First-principles data

r2SCAN meta-GGA predicts that the C11b NbSi2 (102) surface in I4/mmm has a surface energy σ of 1.94 J m⁻².
r2SCAN meta-GGA gives a (121)-oriented surface of sodium barium bromide (NaBaBr3) in Pnma a surface energy σ of 0.24 J m⁻².
r2SCAN meta-GGA predicts that the Sn2Cu3Si3P6 (211) surface in I-43m (remark: may be polar) has a surface energy σ of 0.90 J m⁻².
r2SCAN meta-GGA gives the intermetallic TiTa5Re4 (110) surface in P4/mmm a surface energy σ of 3.18 J m⁻².
r2SCAN meta-GGA gives a (110)-oriented surface of beryllium chloride (BeCl2) in I-43m a surface energy σ of 0.22 J m⁻².
r2SCAN meta-GGA predicts that the (111) surface of CaBiAlTiO6 in Pc has a surface energy σ of 1.21 J m⁻².
r²SCAN+rVV10 predicts that a (101)-oriented surface of radium zirconium sulfide (RaZrS3) in Pnma (remark: may be polar) has a surface energy σ of 0.73 J m⁻².
r²SCAN+rVV10 predicts that a (010)-oriented surface of indium aluminum arsenide (InAl3As4) in Pmn21 has a surface energy σ of 0.79 J m⁻².
Experiment gives CaCO3 (R-3c) a surface energy of 0.23 J/m² (experimental). r2SCAN meta-GGA predicts that a (31-3)-oriented surface of vaterite CaCO3 (Cc model) has a surface energy σ of 0.81 J m⁻².
r2SCAN meta-GGA predicts that the Ti4SiC3 MAX phase (10-13) surface has a surface energy σ of 2.83 J m⁻².
r2SCAN meta-GGA gives the (010) surface of Ag2NiO3 in Cm (no spin) a surface energy σ of 0.97 J m⁻².
r2SCAN meta-GGA gives the (001) surface of Ta6O in P-1 a surface energy σ of 2.24 J m⁻².